{"compound": "NiZn4", "space_group": "I4/m", "system": "(110) surface, no spin", "method": "DFT (r2SCAN)", "specific surface energy [J/m^2]": 1.28}
{"compound": "orthorhombic WSnO4", "method": "DFT (r2SCAN)", "κ_L along a at 300 K (BTE, r2SCAN) [W/(m·K)]": 1.90, "κ_lat,b (300 K, BTE, r2SCAN) [W/(m·K)]": 1.64, "lattice thermal conductivity along the c axis at 300 K (BTE, r2SCAN) [W/(m·K)]": 1.62, "κ-weighted median phonon MFP (r2SCAN, BTE, 300 K) [nm]": 1.6, "isotropic average of the lattice thermal conductivity tensor at 300 K without isotopic disorder (phonon Boltzmann equation, r2SCAN meta-GGA) [W/(m·K)]": 1.73, "τ_4ph⁻¹/τ_tot⁻¹ for heat-carrying modes (r2SCAN-BTE, T = 300 K) [%]": 20.0}
{"compound": "AgBaP", "space_group": "P63/mmc", "method": "phonons at Γ and the response to a field (r2SCAN+rVV10)", "static relative permittivity supplied to AMSET": 21.0, "effective POP energy [meV]": 26}
{"compound": "beta-ZrSi", "space_group": "Cmcm", "system": "(1 1 1) face", "method": "DFT (r2SCAN)", "E_vac − E_F [eV]": 4.12}
{"compound": "zinc-blende CdS", "space_group": "F-43m", "method": "AMSET (on HSE06's bands)", "μ_n (photodiode) [cm² V⁻¹ s⁻¹]": 246.5, "photodiode hole mobility μ_h [cm² V⁻¹ s⁻¹]": 20.4}
{"compound": "CuCaSrO3", "space_group": "Imm2", "method": "HSE06, on the structure from r2SCAN+U, of the electrons alone, at long wavelengths", "optical anisotropy Δn": 0.323, "RI": 2.048}
{"compound": "Y2Be2GeO7", "space_group": "P-421m", "method": "a fit to the RPA's screening (on r2SCAN's bands)", "screening wavenumber [Å⁻¹]": 1.45}
{"compound": "monoclinic ScBiO3", "method": "r2SCAN+rVV10", "crystal density [g/cm^3]": 7.40, "decomposition energy (negative if stable) [meV atom⁻¹]": 18, "cohesive energy of the solid [eV/atom]": 5.65}
{"compound": "HgZnS2", "space_group": "R3m", "method": "Boltzmann equation in r2SCAN", "off-diagonal share of the lattice thermal conductivity at 300 K from r2SCAN Boltzmann transport [%]": 6.08, "highest-to-lowest directional ratio of lattice thermal conductivity κ_l at 300 K obtained by solving the BTE with r2SCAN force constants": 1.70, "lowest principal lattice thermal conductivity at 300 K from the phonon Boltzmann equation with r2SCAN force constants [W/(m·K)]": 1.15, "mean relative spectral width of the phonon modes at 300 K from Boltzmann transport theory at the r²SCAN level [%]": 4.75, "Tr(κ_L)/3 at 300 K from DFT (r2SCAN) and the Boltzmann transport equation [W/(m·K)]": 1.69}
{"compound": "In3S", "space_group": "R-3m", "system": "(11-23) face", "method": "r2SCAN+rVV10", "E_vac − E_F [eV]": 3.91}
{"compound": "Zr3HfC2", "space_group": "P-3m1", "method": "DFT (r2SCAN)", "atomic volume [Å^3/atom]": 17.1}
{"compound": "Pd2InAl", "space_group": "P4/mmm", "method": "DFT (r2SCAN)", "E_form [eV/atom]": -0.73}